Simulation summary

* Ti2CrPtN [#123]: r²SCAN maximum ρλ over the transport axes 18.5 ×10⁻¹⁶ Ω m²
* Sc6As2TeS3 [#12]: r²SCAN maximum ρλ over the transport axes 29.0 ×10⁻¹⁶ Ω m²
* Ba3SrGa3 [#194]: r²SCAN maximum ρλ over the transport axes 40.1 ×10⁻¹⁶ Ω m²
* SrSc4Au5 [#123]: r²SCAN maximum ρλ over the transport axes 34.1 ×10⁻¹⁶ Ω m²
* Y2PtCuGa4 [#38]: r²SCAN maximum ρλ over the transport axes 36.9 ×10⁻¹⁶ Ω m²
* Zr2Al3Si2 [#12]: r²SCAN maximum ρλ over the transport axes 18.2 ×10⁻¹⁶ Ω m²
* YPtIn [#189]: r²SCAN maximum ρλ over the transport axes 22.6 ×10⁻¹⁶ Ω m²
* Y3Rh2Au [#123]: r²SCAN maximum ρλ over the transport axes 12.7 ×10⁻¹⁶ Ω m²
* CeRhIn5 [#123]: r²SCAN maximum ρλ over the transport axes 35.2 ×10⁻¹⁶ Ω m²
* MgRh2Bi2 [Pmmn]: r²SCAN maximum ρλ over the transport axes 30.3 ×10⁻¹⁶ Ω m², transport spin polarization 15 %
* Y2Ni9Ga [Cmmm]: r²SCAN maximum ρλ over the transport axes 14.7 ×10⁻¹⁶ Ω m², transport spin polarization 14 %
* BaAgAu3 [#63]: r²SCAN maximum ρλ over the transport axes 102 ×10⁻¹⁶ Ω m²